When LaNiCu2 (P6_3/mmc, No. 194) is calculated with PBEsol, the formation energy from the elements is -0.13 eV atom⁻¹.